Computed values

compound, symmetry, case, theory, result
Ta2Ga3, -, "(100) film, about 10 Å thick ({310} on the underlying cubic axes), with In for the outermost Ga", GGA-PBE, average distance from each atom to its closest neighbor 2.756 Å; z_max − z_min of the atomic positions 9.445 Å; nearest-neighbour separation between a substitutional atom and the host film 2.933 Å
WSSe, R3m, "sheet, 2 layers", PBE+D3(BJ), average distance from each atom to its closest neighbor 2.454 Å; z_max − z_min of the atomic positions 9.527 Å; mean layer spacing 6.265 Å